Simulation summary

* Al$_4$CuIr$_3$ (I4/mmm, No. 139), ordered, space group I4/mmm, 50% unlike pairs: DFT-r2SCAN ΔH$_f$ -0.87 eV/atom
* CoFeLa (Imma, No. 74): GAM (remark: doubtful: it includes the strain energy of another functional's geometry) ΔH$_f$ 0.19 eV/atom